{"compound": "Sr2IrPtGa4", "space_group": "Amm2, No. 38", "system": "-0.75% (001) biaxial strain", "method": "MS-PBEl", "DOS within ~0.2 eV of E_F [states/eV per atom]": 0.437}